Calculated properties

According to r2SCAN on HSE06 geometries, the vacancy–oxygen complex (Vac_N–O_N) in c-BN (charge +1, spin 1/2, about Cs symmetry, nucleus: B with 4 N at 1.55 to 1.57 Å, 2.61 Å from the atom with the most spin, mean of 2 alike) (remark: this charge is never the stable one) has a C_Q(¹¹B) of -0.15 MHz and a net spin within the atom's Voronoi cell of 0.004 electrons.